Simulation summary

formula	space group	case	measured	method	remark	surface energy [J/m²]
TmGeO (10-13)	P-3m1	-	-	DFT (r2SCAN)	-	1.0
Sr3Pd2Cu	P-3m1	(01-12) surface	-	DFT (r2SCAN)	-	0.6
GaSiPN4	I212121	(121) surface	-	DFT (r2SCAN)	may be polar	2.5
SnMgAg2Te4 (100)	I-4	-	-	r2SCAN+rVV10	perhaps lowered by a distortion	0.5
Ga2NaAs2 (01-12)	R-3m	-	-	DFT (r2SCAN)	-	0.3
Cs2MgTiTe4	C2/c	(100) surface	-	r2SCAN+rVV10	-	0.3
Ga6LiSi (031)	Imm2	-	-	r2SCAN+rVV10	perhaps lowered by a distortion	0.9
chalcopyrite magnesium silicon nitride (101)	-	-	-	r2SCAN+rVV10	-	2.9
rock-salt gallium monoarsenide (100)	Fm-3m	-	GaAs (F-43m): surface energy = 0.73 J/m² (single crystal, (110) face, indentation bend fracture)	DFT (r2SCAN)	-	0.4
Mg2PbO4 (010)	Pbam	-	-	DFT (r2SCAN)	-	1.0
HgMg2 (001)	P4/nmm	-	-	DFT (r2SCAN)	-	0.7
Al2Sc6N (111)	Fm-3m	-	-	DFT (r2SCAN)	-	1.3
La3Ge4Si2N11 (001)	P4bm	-	-	DFT (r2SCAN)	may be polar	1.8
PtCoNaO4 (011)	Imma	NSP calculation	-	DFT (r2SCAN)	-	1.6
LiAlC2N4 (211)	I-42d	-	-	DFT (r2SCAN)	may be polar	0.7
Cd5P2I4 (001)	Cm	-	-	r2SCAN+rVV10	may be polar	0.4
RuTcY (110)	Ima2	-	-	DFT (r2SCAN)	-	1.8
TcReB4 (110)	Pmm2	-	-	DFT (r2SCAN)	-	2.6
GaAcN2 (101)	P212121	-	-	DFT (r2SCAN)	-	1.1
HgCaSrGe (101)	P4/nmm	-	-	DFT (r2SCAN)	-	0.6
Lu4Sb3Se	Cmmm	(010) surface	-	DFT (r2SCAN)	-	0.6
CaRh2P2	I4/mmm	(103) surface	-	DFT (r2SCAN)	-	0.8
AlZnRu2Sc4 (103)	P4/mmm	-	-	DFT (r2SCAN)	-	1.7
Cs6O (110)	I4/mmm	-	-	DFT (r2SCAN)	-	0.0